Calculations on β-NaFeO2-type ZnGeN₂ with r2SCAN+rVV10 yield a magnetic moment per atom of 0.00 μ_B/atom. With DFT (r2SCAN), we obtain for SnVTiC in #186 (remark: the magnetic order is undecided) a magnetic moment per atom of 0.00 μ_B/atom. With DFT (r2SCAN), we obtain for InV₃N in #221 a magnetic moment per atom of 0.00 μ_B/atom. Calculations on Pt₄Co in #139 with DFT (r2SCAN) yield a magnetic moment per atom of 0.67 μ_B/atom.